amorphous phase of In-Ga-Zn-O with 3:1:1 cation stoichiometry, H atom (of a hydroxyl; nearest O at 0.969 and 2.29 Å; its O has Zn at 1.94 Å (which has 4 O), In at 2.29 Å (5 O), In at 2.33 Å (6 O)) at interstitial H (charge +1; as a hydroxyl; nearest metals Zn at 2.3 Å, Zn at 2.5 Å, In at 2.6 Å, In at 2.8 Å and In at 2.8 Å)
functional: r²SCAN
remark: such values missed their lab check, which had only other elements; a learned potential made the glass; includes a lasting rearrangement of the glass
²H quadrupole coupling constant C_Q: 0.288 MHz
ηQ: 0.06

wurtzite gallium(III) nitride (P6₃mc), As_N–Hᵢ complex, charge 0, spin 1/2, about Cs symmetry, nucleus: Ga with 1 H at 1.82 Å and 3 N at 1.96 to 1.97 Å, with the most spin
functional: HSE06
remark: this charge is never the stable one
e²qQ/h for ⁶⁹Ga: 14.2 MHz
quadrupolar asymmetry parameter ηQ: 0.79
net spin within the atom's Voronoi cell: 0.244 electrons
PAW-sphere s spin population of the atom: 0.120 electrons
spin-up minus spin-down p occupation in the atom's PAW sphere: 0.155 electrons
integrated d spin density inside the atomic PAW sphere: 0.009 electrons

HZO (HfZrO₄) (Pc), N_O–V_O complex, polar orthorhombic phase, Hf and Zr in alternate (001) planes, charge 0, spin 1/2, on the O site with 1 Hf and 2 Zr at a mean 2.11 Å and the O site with 2 Hf and 2 Zr at a mean 2.19 Å, about C1 symmetry, nucleus: Hf with 6 O at 2.06 to 2.27 Å and 1 N at 2.15 Å, 6.39 Å from the atom with the most spin
functional: PBEsol on HSE06 geometries
net spin within the atom's Voronoi cell: 0.012 electrons

elementary step AlH(CH₃)₂Cl(ads) + Cu(ads) → AlH(CH₃)Cl(ads) + Cu(CH₃)(ads) on θ-CuAl₂(101) (Al/Cu termination)
functional: rev-vdW-DF2
remark: this method missed its lab check; a bond is so stretched that an adsorbate may be little more than its pieces; the saddle is only one stage's, and another may be higher; the barrier may be far too high, as the path may not begin at the reactant's lowest pose; DFT didn't follow the whole path
activation barrier with respect to the separately adsorbed reactants: 0.86 eV